Calculated properties

gas-phase ligand metathesis of dicarbonyl(cyclopentadienyl)ethylruthenium with GeH4 giving dicarbonyl(cyclopentadienyl)hydridoruthenium and GeH3CH2CH3 by r²SCAN-D4//ωB97X-D3(BJ) (remark: not checked against measurements) -> reaction enthalpy at 298 K -47.1 kJ/mol
vapor-phase SiF2 insertion into a bond of Sn(CH3)4 producing Sn(SiF2CH3)(CH3)3 by ωB97M-V//ωB97X-D3(BJ) -> reaction enthalpy at 298 K -161.9 kJ/mol, Gibbs energy of reaction at 100 °C and 1 bar -106.0 kJ/mol, Gibbs energy of reaction at 200 °C and 1 bar -90.3 kJ/mol, Gibbs energy of reaction at 300 °C and 1 bar -74.5 kJ/mol, Gibbs energy of reaction at 400 °C and 1 bar -58.9 kJ/mol
gas-phase abstraction SiH(N(CH3)2)3 + O → Si(N(CH3)2)3 + OH by r²SCAN-D4//ωB97X-D3(BJ) -> reaction enthalpy at 298 K -62.1 kJ/mol
MoBr4 + SiHCl3 → Mo(SiCl3)Br3 + HBr (silylation, gas phase) by r²SCAN-D4//ωB97X-D3(BJ) (remark: not checked against measurements) -> reaction enthalpy at 298 K 88.3 kJ/mol
gas-phase oxidative addition of CH4 to Pt(CH3)2(CO)2 to form PtH(CH3)3(CO)2 by CCSD(T)//ωB97X-D3(BJ) (remark: the same calculation in ωB97M-V missed its lab check on transition metals' reaction enthalpies; the path may end in a higher isomer of the product) -> reaction enthalpy at 298 K 129.4 kJ/mol
the gas-phase protolysis Ta(OH)2Br3 + H2O → Ta(OH)3Br2 + HBr by CCSD(T)//ωB97X-D3(BJ) (remark: the same calculation in ωB97M-V missed its lab check on transition metals' reaction enthalpies) -> reaction enthalpy at 298 K 0.8 kJ/mol
RhCl3 + PH3 → Rh(PH2)Cl2 + HCl (gas-phase protonolysis) by PBE0-D3(BJ)//ωB97X-D3(BJ) (remark: the same calculation in ωB97M-V missed its lab check on transition metals' reaction enthalpies; a ground state's spin is unsure) -> reaction enthalpy at 298 K -86.4 kJ/mol
gas-phase ligand-exchange reaction In(C2H5)F2 + Zn(C2H5)2 → In(C2H5)2F + Zn(C2H5)F by CCSD(T)//ωB97X-D3(BJ) (remark: not checked against measurements) -> reaction enthalpy at 298 K -31.1 kJ/mol
the gas-phase protolysis WH3Cl2 + H2 → WH4Cl + HCl by r²SCAN-D4//ωB97X-D3(BJ) (remark: the same calculation in ωB97M-V missed its lab check on transition metals' reaction enthalpies; strong spin-orbit coupling is left out) -> reaction enthalpy at 298 K 148.3 kJ/mol
gas-phase oxidative addition Ir(hfac)(CO)2 + H2O → IrH(hfac)(OH)(CO)2, hfac: hexafluoroacetylacetonate by PBE0-D3(BJ)//ωB97X-D3(BJ) (remark: the same calculation in ωB97M-V missed its lab check on transition metals' reaction enthalpies) -> reaction enthalpy at 298 K 41.1 kJ/mol
abstraction reaction Al(CH3)3 + F → Al(CH2)(CH3)2 + HF in the gas phase by PW6B95-D3(BJ)//ωB97X-D3(BJ) -> reaction enthalpy at 298 K -149.4 kJ/mol
gas-phase silylation MgCp2 + SiH4 → Mg(SiH3)Cp + CpH by PW6B95-D3(BJ)//ωB97X-D3(BJ) (remark: not checked against measurements) -> reaction enthalpy at 298 K 126.4 kJ/mol